Computed values

a-Si3N4 with 4.3 NH2/nm² and 4.3 NH/nm², reaction N-H* + MoO2Cl2 → N-MoO2Cl* + HCl at a full inhibitor layer of trichloro(propyl)silane (bound by Si(nPr)Cl3 + H* → SiC3H7Cl2* + HCl; 2.6 per nm²), less one molecule per cell,, lateral cell area 1.16 nm², under 10 Pa of gas by transition-state theory on rev-vdW-DF2//r2SCAN+rVV10 (remark: not checked against measurements; from a constrained structure, not a true saddle; its edge-sharing tetrahedra may be unusually reactive; one patch of a glass that a learned potential made; the slab has a lower form; with estimated vibrations) → kB T² d ln k/dT for the reaction from the adsorbed state at 400 °C 1.00 eV, log10[k(400 °C)/s⁻¹] for the adsorbed precursor state reacting 4.9, log10 of the reaction probability per surface collision at 400 °C -9.1